amorphous InGaZnO₄ quenched at 3 K/ps, Zn atom (bonded to 4 O; to 5 O without the defect; 3.65 Å from the defect) at an O vacancy (charge +2; the missing O was bonded to 1 Ga and 2 Zn; nearest metals Ga at 2.0 Å, Zn at 2.1 Å, Zn at 2.7 Å, Ga at 3.1 Å and Ga at 3.1 Å) by DFT-r2SCAN (remark: not checked against measurements; a learned potential made the glass; the structure isn't a minimum in HSE06; includes a lasting rearrangement of the glass; without the cell's charged background, about 0.2 eV higher per unit of positive charge; with the core hole its sign may differ) -> initial-state Zn 1s binding-energy shift (relative to its element's mean in the defect-free film) 0.20 eV, initial-state Zn 1s binding-energy shift (relative to the same atom without the defect) 0.03 eV